DFT results

AgPt2Ta (space group P4/mmm)
functional: r²SCAN
density: 17.25 g/cm³
mean NN distance: 2.766 Å
unit-cell parameter a: 3.398 Å
c: 5.662 Å
mean distance d_avg of the 10 nearest atoms from the Ta site: 2.779 Å